formula, case, functional, remark, result
fcc Cu(111) / 11 atomic planes of Ta-terminated WC-type TaN(0001) / fcc Cu(111) junction, "listed from the bottom up, matched at 4:3:4 surface cells, strained by up to 0.4%, each crystal's close-packed rows turned from the last one's by 30° then 30°, the two leads aligned", r2SCAN, this method missed its lab check; an idealized interface; it has moments that may be an artifact, work of adhesion (between the TaN and the upper Cu) 3.85 J/m²
bcc Mo(001) / Al-terminated θ-CuAl2(001) junction, "listed from the bottom up, matched at 4:1 surface cells, strained by up to 2.5%, each crystal's close-packed rows turned from the last one's by 45°", RPBE, the same calculation in r2SCAN missed its lab check; an idealized interface, work of adhesion (between the lower Mo and the upper CuAl2) 3.86 J/m²